Simulation summary

DFT (r2SCAN) gives tetragonal Ba3Si4 (No. 136) a linear pressure coefficient of E_g of -57.5 meV/GPa, a calculated band gap volume deformation potential of 2.05 eV, a calculated direct-gap volume deformation potential a_V of 2.05 eV and a bulk modulus under hydrostatic loading of 35.7 GPa. r²SCAN+rVV10 predicts that NaTi3Bi5 (P6/mmm) has a C_abs/V of a small sphere in water (400–700 nm) of 16 μm²/μm³ and a C_abs/V of a small sphere in water (700–1350 nm) of 6.7 μm²/μm³. DFT (r2SCAN) gives orthorhombic ZnPd2Si (No. 63) (remark: metallic, and in good metals electrons carry most of the heat) a B/G ratio of 3.28, a longitudinal elastic wave velocity (v_l) of 4.85 km/s, a transverse speed of sound of 2.26 km/s, a Debye sound velocity v_D of 2.54 km/s, a Debye temp. of 313 K and a minimal lattice thermal conductivity (k_min) of 0.89 W/mK. DFT (r2SCAN) gives Rb2Tl3PuO6 (C2/m) a calculated direct gap E_g^dir of 1.44 eV and a calculated band gap with SOC of 1.23 eV. DFT (r2SCAN) gives BaCu6Sn2 (P4/mmm) an electric field gradient V_zz at Ba of -0.25 ×10²¹ V/m², an asymmetry parameter of the electric field gradient at Ba of 0.00, a Ba NQCC (absolute value) of 1.44 MHz, a highest nuclear quadrupole resonance frequency of barium of 0.721 MHz, an electric field gradient V_zz at Sn of 11.2 ×10²¹ V/m² and an asymmetry parameter of the electric field gradient at Sn of 0.00. hybrid DFT (HSE06) predicts that monoclinic TaYLi4O6 (No. 5) has a calculated direct gap E_g^dir of 5.97 eV, a calculated band gap with SOC of 5.89 eV and a calculated direct band gap with SOC of 5.96 eV. DFT (r2SCAN) predicts that trigonal Au6AgCa2 (No. 164) has a C11 of 92.5 GPa, a C12 of 89.2 GPa, a C13 of 92.1 GPa, a C33 of 108 GPa, a C44 of 5.3 GPa and a C14 of 2.9 GPa. DFT (r2SCAN) gives orthorhombic AlCrHf (No. 74) a ρλ figure of merit along the worst transport axis of 22.9 ×10⁻¹⁶ Ω m².